ωB97M-V/C-PCM//B3LYP-D4 run on aqueous cleavage of the Si-C bond of Si(OH)F2-CH2SiH3 (a cluster model of SiC or SiCO) by F⁻ with NH4⁺, 3 extra explicit H2O, [preassociated etchant] = 1 M, associative mechanism (remark: this method missed its lab check; the change with temperature is unreliable; B3LYP-D4 and ωB97M-V disagree, so the saddle may be misplaced) finished: log10 of the Eyring rate constant per bond (s⁻¹) at 80 °C and 1 M preassociated etchant = -9.0
r2SCAN-D4/SMD//B3LYP-D4 run on aqueous oxidation of the Ge-Ge bond of Ge(OH)2-Ge on an edge of a ten-atom cage cut from germanium and capped with H, as on a (100) face (a cluster model of germanium) by HO2⁻, 3 more waters included explicitly, 1 mol dm⁻³ etchant, oxidation proceeds stepwise (remark: this method missed its lab check; the change with temperature is unreliable; ωB97M-V's barriers for Ge and SiGe are far above those from measured etch rates) finished: log10 of the Eyring rate constant per bond (s⁻¹) at 80 °C and 1 M etchant = 6.7
LC-ωPBE-D3(BJ)/SMD//B3LYP-D4 run on Sn–O bond cleavage in Sn(OH)2F-OSn(OH)3 (a cluster model of SnO2) by HF2⁻ in aqueous solution, explicit solvation by 3 further H2O, 1 mol dm⁻³ etchant, mechanism in which the metal first coordinates the new ligand (remark: this method missed its lab check; the change with temperature is unreliable; the metal has fewer neighbors than in many solids, so may react far more easily than its film; the metal may hold too few waters; ωB97M-V's barriers on metals are below measured ones; forms with a further bridge, which can be much lower, were left out) finished: log10 of the Eyring rate constant per bond (s⁻¹) at 80 °C and 1 M etchant = 0.1
LC-ωPBE-D3(BJ)/SMD//B3LYP-D4 run on SiF3–OSiH3 + H2O (aqueous Si–O cleavage, SiO2 cluster model), no additional explicit waters, 1 M etchant, associative pathway (remark: this method missed its lab check; the change with temperature is unreliable) finished: log10 of the pseudo-first-order Eyring rate constant per bond in s⁻¹ at 80 °C in pure water = -4.1, log10 of the pseudo-first-order Eyring rate constant per bond in s⁻¹ at 160 °C in pure water = -1.8
DLPNO-CCSD(T)/CBS//B3LYP-D4 plus ωB97M-V/SMD solvation run on the aqueous cleavage of the Si-Si bond of SiH(SiH3)F-SiH3 (a cluster model of silicon) by acid hydrolysis with H3O⁺, 3 further explicit waters, etchant at 1 mol/L, associative path (remark: this method missed its lab check; the change with temperature is unreliable; probably too high, as the hydronium must stay beside the bond) finished: log10 of the Eyring rate constant per bond (s⁻¹) at 80 °C and 1 M etchant = -14.7, log10 of the Eyring rate constant per bond (s⁻¹) at 160 °C and 1 M etchant = -11.6
PBE0-D3(BJ)/SMD//B3LYP-D4 run on reaction in which HF, acting with the H3O⁺ cation, splits the Y–O bond of Y(OH)2(H2O)–OSi(OH)3 (a cluster model of yttrium silicate) in water, pathway with the new ligand coordinating to the metal first, 3 additional explicit waters, preformed etchant complex at 1 mol/L (remark: this method missed its lab check; the change with temperature is unreliable; the metal has fewer neighbors than in many solids, so may react far more easily than its film; the metal may hold too few waters; ωB97M-V's barriers on metals are below measured ones; forms with a further bridge, which can be much lower, were left out) finished: log10 of the Eyring rate constant per bond (s⁻¹) at 80 °C and 1 M preassociated etchant = 6.2
LC-ωPBE-D3(BJ)/SMD//B3LYP-D4 run on aqueous Si(OSiH3)F2-OSiH3 + F⁻ reaction (Si–O cleavage, SiO2 cluster model), with 2 extra explicit water molecules and 1 M etchant, via an associative route (remark: this method missed its lab check; the change with temperature is unreliable) finished: log10 of the Eyring rate constant per bond (s⁻¹) at 80 °C and 1 M etchant = 3.6
r2SCAN-D4/SMD//B3LYP-D4 run on aqueous-phase scission of the silicon–germanium bond in Si(GeH3)(OH)2-GeH3 (a molecular model for SiGe) by HF, with 4 extra explicit water molecules and 1 M etchant, via an associative route (remark: this method missed its lab check; the change with temperature is unreliable; ωB97M-V's barriers for Ge and SiGe are far above those from measured etch rates) finished: log10 of the Eyring rate constant per bond (s⁻¹) at 80 °C and 1 M etchant = 4.4
PBE0-D3(BJ)/SMD//B3LYP-D4 run on aqueous YF2(H2O)-OY(OH)2(H2O) + F⁻ reaction (Y–O cleavage, Y2O3 cluster model), explicit solvation by 3 further H2O, 1 mol dm⁻³ etchant, mechanism in which the metal first coordinates the new ligand (remark: this method missed its lab check; the change with temperature is unreliable; the metal has fewer neighbors than in many solids, so may react far more easily than its film; the metal may hold too few waters; ωB97M-V's barriers on metals are below measured ones; forms with a further bridge, which can be much lower, were left out) finished: log10 of the Eyring rate constant per bond (s⁻¹) at 80 °C and 1 M etchant = 7.6